| Formula | Space group | System | Method | Remark | Result | experimental value |
|---|---|---|---|---|---|---|
| Ga3NiCo | No. 156 | - | r²SCAN | - | E_hull (compound itself excluded from the hull) 15 meV per atom | - |
| Rb3PSe4 | No. 62 | - | r2SCAN+rVV10 | - | net magnetic moment μ 0.0 Bohr magnetons per atom | - |
| FeMnTaSi | No. 216 | - | r²SCAN | - | net magnetic moment μ 0.0 Bohr magnetons per atom | - |
| AuPt4La4Ba | No. 63 | (010) facet | r2SCAN+rVV10 | - | surface energy 0.4 J/m2 | - |
| Pt2Er3 | No. 164 | (0001) facet | r²SCAN | - | surface energy 1.0 J/m2 | - |
| CdBr2 | No. 166 | - | HSE06+D3 | - | cell volume per atom 28 Å^3/atom | - |
| InSb at −0.4% strain | - | - | HSE with spin-orbit coupling, exact exchange interpolated by composition | - | height of the lowest side valley (X or L) 0.682 eV | - |
| NbAlSr2O6 | No. 164 | - | DD-r2SCANH with spin-orbit coupling | - | calculated electronic band gap 5.4 eV | - |
| As2O3 | No. 33 | - | DD-r2SCANH with spin-orbit coupling | - | calculated electronic band gap 6.0 eV | As2O3 (monoclinic, P21/c): band gap = 4.0 eV |
| CaPbCl6 | R-3 | - | r2SCAN+rVV10 | - | net magnetic moment μ 0.0 Bohr magnetons per atom | - |
| LaOI | No. 129 | (001) facet | DD-RSH-CAM, with the vacuum from r2SCAN+rVV10 | - | E_vac − E_VBM (DD-RSH-CAM) 7.68 eV; DD-RSH-CAM electron affinity 2.07 eV | - |
| Sn2GeS6 | P-31m | (0001) surface, against: ZnO | band alignment in G0W0 (on r2SCAN's bands) | - | ionization energy (G0W0) 7.67 eV; G0W0 electron affinity 5.34 eV; G₀W₀ CBO vs. ZnO -0.71 eV; G0W0 valence band offset (hole barrier) from ZnO 0.14 eV; G0W0 limiting barrier height from ZnO -0.71 eV | - |
| phenakite (Be2SiO4) | - | - | r²SCAN | - | r2SCAN electronic dielectric constant 2.74 | - |
| ScTbCl6 | No. 102 | (110) facet | the study of adsorption in HSE06+D4 (starting from r2SCAN+rVV10's structures) | - | E_ads of CO (HSE06+D4) -0.68 eV | - |
| defect chalcopyrite Ga2CdSe4 | No. 82 | - | HSE06 | - | calculated smallest direct band-gap energy E_g,dir 2.44 eV | smallest direct gap = 2.5 eV (photoconductivity) |
| Ga2Ir3La | No. 191 | - | r²SCAN | - | cell volume per atom 18 Å^3/atom | - |
| Cu2O (dopant: Sr, doping density: 10^15/cm³, growth: 1100 °C at anion share 0) | - | - | Our DFT code (r2SCAN) | - | log10(compensating charge concentration [cm^-3]) 17.31 | - |
| Ga3CuPr | No. 107 | - | r²SCAN | 4f moments left out | net magnetic moment μ 0.0 Bohr magnetons per atom | - |
| Bi4K3Te8 | No. 166 | - | r²SCAN | - | density 5.60 g/cm3; E_hull (compound itself excluded from the hull) 51 meV per atom; cohesive energy (E_coh) 2.57 eV per atom; density of states at the Fermi energy 0.66 per eV per atom | - |
| LiOH | No. 129 | - | HSE06 | - | calculated electronic band gap 6.1 eV | - |
| Hg2S2O7 | No. 6 | - | r²SCAN | - | density 6.35 g/cm3; cohesive energy (E_coh) 3.44 eV per atom | - |
| NiVP | No. 62 | - | r²SCAN | - | density 6.79 g/cm3; density of states at the Fermi energy 0.34 per eV per atom | - |
| Ca4SrO5 | No. 166 | - | an optimally tuned hybrid (PBE-based) | - | tuned fraction of short-range exact exchange 27.7 %; Wannier function spread (tuning orbital) 1.27 Å² | - |
| BAs (dopant: Be, doping density: 10^18.78/cm³, growth: 900 °C at anion share 0) | - | - | VASP (PBEsol) | in holes, at the solubility limit | log10 of the doping limit in cm⁻³ 19.87 | - |